Simulation summary

With PET-OMat-S (machine-learned potential), we obtain for As1 Cs1 Na2 (space group No. 166) a shear modulus (Hill average) of 7.46 GPa, a Young's modulus (Hill average) of 18.38 GPa, an elastic constant C11 of 39.90 GPa, an elastic constant C12 of 10.97 GPa, an elastic constant C13 of 0.71 GPa and an elastic constant C33 of 14.65 GPa.